First-principles data

Q: What does HSE06 give for a (010)-oriented intermetallic Sc5HfZn6 surface (space group Cmmm) (20.9 Å film)?
A: The mean density of states in a window of roughly ±0.2 eV centred on EF is 0.694 states/eV per atom.